Ce3CuSnS7 (P63): theory against experiment

Density
- calculated, r²SCAN: 4.95 g/cm³
- expt.: 5.059 g/cm³ (hexagonal, calculated from X-ray cell)